DFT results

crystal & symmetry & case & theory & result & experimental value \\
\hline
K₂Ca₃Br₈ & C2/m & - & r2SCAN+rVV10 & density 3.00 g/cc; decomposition energy ΔEd (compound minus competing phases) 25 meV atom⁻¹; cohesive energy 3.76 eV atom⁻¹ & - \\
SiSe & Cmc2₁ & - & r2SCAN+rVV10 & density 3.64 g/cc; decomposition energy ΔEd (compound minus competing phases) 47 meV atom⁻¹; cohesive energy 4.09 eV atom⁻¹ & - \\
ZnV₃O₈ & Iba2 & - & r2SCAN+U & density 3.89 g/cc; decomposition energy ΔEd (compound minus competing phases) -1 meV atom⁻¹ & - \\
Sc2OS2 & C2/m & - & r²SCAN & density 3.06 g/cc; decomposition energy ΔEd (compound minus competing phases) 50 meV atom⁻¹; cohesive energy 6.08 eV atom⁻¹ & - \\
Mn2V3O8 & Pca21 & - & r2SCAN+U & density 4.50 g/cc; decomposition energy ΔEd (compound minus competing phases) 38 meV atom⁻¹ & - \\
VSn₂ & Fddd & - & r²SCAN & density 7.71 g/cc; decomposition energy ΔEd (compound minus competing phases) 38 meV atom⁻¹; cohesive energy 3.78 eV atom⁻¹; DOS at the Fermi level 0.47 per eV per atom & - \\
Li₆RhIn & R3m & non-spin-polarized & r²SCAN & density 3.36 g/cc; DOS at the Fermi level 0.428 per eV per atom & - \\
montebrasite (LiAl(PO₄)(OH)) & - & - & r²SCAN & density 3.02 g/cc; decomposition energy ΔEd (compound minus competing phases) -21 meV atom⁻¹; cohesive energy 5.34 eV atom⁻¹ & density 2.99 g/cm³ (montebrasite) \\
Cr₅SiB₂ & I4/mcm & - & r²SCAN & density 6.15 g/cc; decomposition energy ΔEd (compound minus competing phases) 27 meV atom⁻¹; cohesive energy 4.58 eV atom⁻¹; DOS at the Fermi level 0.34 per eV per atom & - \\
C15 YIr₂ & Fd3̄m & - & GGA-PBEsol & density 14.95 g/cc; decomposition energy ΔEd (compound minus competing phases) -164 meV atom⁻¹; DOS at the Fermi level 0.55 per eV per atom & - \\
Ti₃ZnN & Cmcm & - & r²SCAN & density 5.48 g/cc; decomposition energy ΔEd (compound minus competing phases) -25 meV atom⁻¹; cohesive energy 5.07 eV atom⁻¹; DOS at the Fermi level 0.66 per eV per atom & - \\
MnFe₂Ga₃ & P4/mmm & - & r²SCAN & density 7.85 g/cc; decomposition energy ΔEd (compound minus competing phases) 31 meV atom⁻¹; cohesive energy 3.64 eV atom⁻¹; DOS at the Fermi level 0.41 per eV per atom & - \\
OsVTe₃ & P2₁/m & - & r2SCAN+rVV10 & density 8.10 g/cc; decomposition energy ΔEd (compound minus competing phases) 283 meV atom⁻¹; cohesive energy 4.30 eV atom⁻¹; DOS at the Fermi level 0.27 per eV per atom & - \\
Mn₆Co₅Ga & Cmmm & - & r²SCAN & density 7.82 g/cc; decomposition energy ΔEd (compound minus competing phases) 26 meV atom⁻¹; cohesive energy 4.01 eV atom⁻¹; DOS at the Fermi level 0.39 per eV per atom & - \\
CoTe & P6₃/mmc & - & r²SCAN & density 8.30 g/cc; decomposition energy ΔEd (compound minus competing phases) 86 meV atom⁻¹; cohesive energy 3.54 eV atom⁻¹; DOS at the Fermi level 0.31 per eV per atom & density 8.77 g/cm³ (B8) \\
garnet-type Mn₃Al₂Ge₃O₁₂ & - & - & r2SCAN+U & density 4.96 g/cc; decomposition energy ΔEd (compound minus competing phases) -13 meV atom⁻¹ & density 4.984 g/cm³ (garnet, X-ray density) \\